Simulation summary

B2 RuAl in Pm-3m was studied in PBE (remark: without LO-TO splitting), where its top optical phonon equals 311 cm-1. Within PBE, tetragonal HfSnO4 in P-4m2, no. 115 (at 3 GPa) is found to have a theoretical band gap of 1.8 eV. Within r2SCAN, a free-standing 2D crystal of Bi2Sb4Se3Te6 (+2% biaxial strain in its plane) is found to have an ionization energy of 5.4 eV. Within PBE, monoclinic CoRuNi2Ge4 in Pm, no. 6 (remark: doubtful: it includes the strain energy of another functional's geometry) is found to have an energy of formation of -0.3 eV/atom. LaB6 in Pm-3m was studied in r2SCAN, where its lowest optical phonon at the zone centre (negative if imaginary) equals 191.1 cm⁻¹. Within SevenNet-l3i5 (machine-learned potential), rhombohedral ordered Sn0.4375Si0.5625 in R3m, no. 160 (-3% biaxial strain in the (0001) plane) is found to have a volume of 26 Å³/atom. m-ZrO2 (-1.5% biaxial strain in the (001) plane) was studied in vdW-DF-cx, where its mean electron mass equals 1.40 m_e. Within PBEsol, orthorhombic Pt3Mg3SnSb in Pmm2, no. 25 is found to have a density of states within about 0.2 eV of the Fermi level of 0.331 states/eV per atom.